extra oxygen atom in an interstitial position near the SiO$_2$/SiC(11-20) boundary (4H polytype), on the a-SiO$_2$ side, 0.8 Å from interface 2, bonds to Si: 3 at charge +2, 2 at charge -2 | DFT-r2SCAN (remark: one site in one model; shallow levels aren't counted; includes a wider rearrangement of the stack; involves a charge that breaks a bond of the interface's own; probably a metastable form; the defect moves or rebonds away from this site; its depth differs with its charge) | stable charge with the Fermi level at the VBM of 4H-SiC: 2 e